First-principles data

Q: What does HSE06 on r2SCAN geometries give for a Zn atom (neighbours O at 1.95, 1.99, 1.99 and 2.22 Å; nearest metal Ga at 3.03 Å; 2.03 Å from the defect) at an O vacancy (charge +1; the missing O was bonded to 1 In, 1 Ga and 2 Zn; nearest metals Ga at 1.9 Å, Zn at 2.0 Å, In at 2.5 Å, Zn at 2.6 Å and Zn at 3.3 Å) in amorphous InGaZnO4 (remark: a learned potential made the glass; it may ionize in a larger cell; this form is never the stable one in HSE06)?
A: The s-like net spin within the atom's PAW radius is 0.017 electrons, the np↑ − np↓ within the atomic PAW sphere is 0.016 electrons and the net spin of d character in the atom's projector augmented-wave sphere is 0.007 electrons.